DFT results

Task: estimate the r2SCAN+SOC result for a neutral F interstitial in LaSe2 [C2/m] (24-atom cell, Se-rich) (remark: doubtful: it includes the strain energy of another functional's geometry).
Answer: E_f -2.29 eV

Task: estimate the SevenNet-0+D3(BJ) (machine-learned potential) result for the neutral point defect Al_Y in Al₃N₆Sc₂Y [P3̄m1] (48-atom supercell, elemental reference states).
Answer: E_f 0.80 eV

Q: What does HSE give for the neutral point defect V_S (site 3 of 3) in S₃Se₂TeZn₆ [P3m1] (36-atom supercell, elemental reference states) (remark: doubtful: it includes the strain energy of another functional's geometry)?
A: The E_f is 3.92 eV.

Q: What does GGA-PBEsol give for the neutral point defect Zr_Mg (next to 5 Au, 4 Mg and 4 Zr) in Au₂Mg₃Zr [Pmc2₁] (24-atom supercell, elemental reference states)?
A: The E_f is 0.40 eV.